Computed values

## a-InGaZnO₄ (cooling rate 270 K/ps), Zn atom (bonded to 4 O; 3.09 Å from the defect) at an O vacancy holding two H (charge 0; as two H on metals; the missing O was bonded to 3 Zn; nearest metals Zn at 1.6 Å, Zn at 2.1 Å, Zn at 2.3 Å, Zn at 3.1 Å and In at 3.7 Å)
r2SCAN meta-GGA results
remark: not checked against measurements; a learned potential made the glass; with the core hole its sign may differ
initial-state Zn 1s binding-energy shift (relative to its element's mean in the defect-free film): 0.02 eV
initial-state Zn 1s binding-energy shift (relative to the same atom without the defect): 0.13 eV

## 4H-silicon carbide (P6₃mc), Pt_Si, 4H structure, h site of the Si sublattice, defect charge +2, 1 × 10^20 defects per cm³, scattering by free carriers omitted, mean over directions
PBEsol (partly with r2SCAN force constants) + T-matrix and Boltzmann transport results
remark: the same calculation in r2SCAN missed its lab check on dopants that give free carriers; from a small supercell, whose images affect the defect strongly
lattice thermal conductivity at 300 K (with only the defect's mass change): 130 W/(m K)